DFT results

1. Ir(111), with a quarter layer of O in fcc hollows (2×2), C atom (in C2H5O; bonded to 2 H, O and C) of reacted Si(OEt)4 (split into C6H15O3Si (on Ir and O) and C2H5O (on Ir)), coverage 0.98 per nm²: RPBE ΔSCF on r2SCAN+rVV10 geometries (remark: not checked against measurements; other products may be lower) core-level C 1s binding-energy shift (relative to C bonded to 2 H, O and C in gaseous Si(OEt)4, after adding the adsorbate-free surface's work function) -1.66 eV
2. [111] asymmetric tilt GB, 8.9°, (0 1 -1)/(1 5 -6), in fcc Rh: r2SCAN meta-GGA (remark: not checked against measurements; a lower structure may exist) grain boundary energy (γ<sub>gb</sub>) 1.15 J m⁻²
3. hafnium disilicide (Cmcm), jump of one host Si atom into a neighboring Si vacancy, 3.41 Å hop, Δr = (-0.5, 0.2, 0) in fractional coordinates, Si 4c site (NN Si, 2.58 Å) → Si 4c site (NN Si, 2.39 Å): RPBE (remark: not checked against measurements) activation barrier for the jump 1.63 eV, migration energy of the reverse jump, E<sub>m</sub>,rev 1.00 eV
4. amorphous InGaZnO<sub>4</sub> with a low mass density of 5.53 g cm⁻³, O atom (bonded to 2 In and 1 Zn; 3.02 Å from the defect) at an O vacancy (charge 0; the missing O was bonded to 2 In and 1 Ga; nearest metals In at 1.5 Å, In at 2.0 Å, Ga at 2.9 Å, Ga at 3.2 Å and In at 3.2 Å): r2SCAN meta-GGA (remark: not checked against measurements; a learned potential made the glass; with the core hole its sign may differ) initial-state O 1s core-level shift (CLS) from the mean O binding energy in the defect-free film -0.28 eV, ΔE<sub>B</sub>(O 1s, initial state) with respect to the same site in the defect-free cell -0.28 eV
5. surface step CH<sub>3</sub>NC(CH<sub>3</sub>)O* + O* → CH<sub>3</sub>NC(CH<sub>2</sub>)O* + OH* on the (10-11) face of ruthenium: harmonic transition-state theory on RPBE//rev-vdW-DF2 (remark: the barrier may be too low, as DFT didn't follow the whole path) lg(k<sub>f</sub>/s⁻¹) at 200 °C, site-normalised, unit coverages -0.1, lg(k<sub>f</sub>/s⁻¹) at 300 °C, site-normalised, unit coverages 2.1, lg(k<sub>f</sub>/s⁻¹) at 400 °C, site-normalised, unit coverages 3.6, log10 of the reverse rate coefficient in s⁻¹ per surface site at 300 °C, for unit coverages of the reacting species 5.8
6. gas-phase ion-pair formation e⁻ + Nb(NEt2)2 → Nb(NEt2)⁻ + NEt2⁺ (rearranged) + e⁻: ωB97M-V//ωB97X-D3(BJ) (remark: not checked against measurements) thermochemical reaction threshold ΔE(0 K) 8.16 eV
7. isolated Cr⁰–W⁰ atom pair, pair energy minus the sum of the isolated-atom energies, lowest state found: scalar-relativistic MP2 (remark: not checked against measurements; lacks spin-orbit coupling, which matters here; far from CCSD(T), as second order isn't enough) V(r = 1.4 Å) -0.029 eV, V(r = 1.5 Å) -7.813 eV
8. Cr-doped polar orthorhombic Hf<sub>0.5</sub>Zr<sub>0.5</sub>O<sub>2</sub> (Pca2₁) with Cr on 6.25% of cation sites and charge-compensating vacancies on 1.56% of O sites, zero external stress, one Hf<sub>15</sub>Zr<sub>15</sub>Cr<sub>2</sub>O<sub>63</sub> SQS supercell, one domain, index 1 for the long axis and 3 for the polar axis, pointing along P relative to fluorite: r2SCAN+rVV10 clamped-ion piezoelectric constant e33 0.62 C/m², e33 (internal-strain contribution) -2.22 C/m², clamped-ion elastic constant C33 434 GPa
9. silicon (100)-(2×1) with a single hydrogen on each dimer atom, etch step (*Si)2(*SiH)SiF + HF(g) + H2O(g) → (*Si)2SiF2 + *SiH2 + H2O(g) (HF breaking the Si-Si dimer bond, with H2O as the proton's relay), periodic surface cell, 1.18 nm² in area: transition-state theory on ωB97M-V//r2SCAN+rVV10 (remark: r2SCAN+rVV10 missed its lab check on barriers) log10 of the unimolecular rate constant in s⁻¹ at 25 °C, adsorbed state to transition state -6.6, log10 of the unimolecular rate constant in s⁻¹ at 250 °C, adsorbed state to transition state 1.0, log10 of the unimolecular rate constant in s⁻¹ at 600 °C, adsorbed state to transition state 4.9
10. amorphous In-Zn oxide (In:Zn = 1:5), O atom (bonded to 1 In and 3 Zn; 2.81 Å from the defect) (the higher in coupling of 2 such) at an O vacancy holding one H (charge -1; as H on metal; the missing O was bonded to 1 In and 3 Zn; nearest metals Zn at 1.8 Å, Zn at 2.2 Å, In at 2.3 Å, Zn at 2.5 Å and Zn at 3.1 Å): HSE06 on r2SCAN geometries (remark: such values missed their lab check; a learned potential made the glass; it may ionize in a larger cell; metals trap two of the electrons, and in HSE06 such forms are almost never as stable as charge +1) oxygen-17 quadrupolar coupling C_Q -1.57 MHz
11. amorphous Ga<sub>2</sub>O<sub>3</sub> (a-Ga<sub>2</sub>O<sub>3</sub>), O atom (neighbours Ga at 1.84 Å (which has 5 O), Ga at 1.87 Å (5 O), Ga at 1.90 Å (3 O); 3.86 Å from the defect) at an O vacancy holding one H (charge 0; as H on metal; the missing O was bonded to 3 Ga; nearest metals Ga at 1.8 Å, Ga at 2.0 Å, Ga at 2.2 Å, Ga at 3.2 Å and Ga at 3.3 Å): HSE06 on r2SCAN geometries (remark: a learned potential made the glass; this form is never the stable one in HSE06) s-orbital spin population in the atom's PAW sphere 0.006 electrons, p component of the local spin magnetization in the PAW sphere 0.040 electrons
12. the gas-phase dissociation HfF4(PH3) → HfF4 + PH3: r2SCAN-D4//ωB97X-D3(BJ) (remark: not checked against measurements) bond dissociation energy at 0 K 0.41 eV